N_O defect in amorphous InGaZnO4 with a low mass density of 5.24 g cm⁻³, EF = CBM, chemical-potential references ½N2, ½O2 by hybrid DFT (HSE06) (remark: a learned potential made the glass; not checked against measurements, and a related check on crystals missed; a single hole may be bound too weakly) → standard deviation of the formation energy over sites, charge state 0 0.16 eV
substitutional hydrogen on an oxygen site, H_O, in amorphous indium gallium zinc oxide (In:Ga:Zn = 3:1:1), EF = CBM, chemical-potential references ½O2, ½H2 by DD-PBE0 (remark: a learned potential made the glass; not checked against measurements; some of its traps are shallow in r2SCAN, and may ionise in a larger cell) → standard deviation of the formation energy over sites, charge state -1 0.66 eV
H at an O vacancy site in amorphous In Zn oxide with In and Zn in the atomic ratio 1:2, EF = CBM, chemical-potential references ½O2, ½H2 by hybrid DFT (HSE06) (remark: a learned potential made the glass; not checked against measurements; some of its traps are shallow in r2SCAN, and may ionise in a larger cell) → standard deviation of the formation energy over sites, charge state -1 0.50 eV
an O vacancy holding one H in amorphous In-Ga-Zn oxide (In:Ga:Zn = 10:1:1), Fermi level at the conduction band minimum, against ½O2 and ½H2 by hybrid DFT (HSE06) (remark: a learned potential made the glass; not checked against measurements; some of its traps are shallow in r2SCAN, and may ionise in a larger cell) → standard deviation of the formation energy over sites, charge state -1 0.77 eV
F on O's site in amorphous In-Ga-Zn oxide (In:Ga:Zn = 4:2:3), Fermi level at the conduction band minimum, against ½F2 and ½O2 by DFT (r2SCAN) (remark: a learned potential made the glass; not checked against measurements) → standard deviation of the formation energy over sites, charge state +1 0.29 eV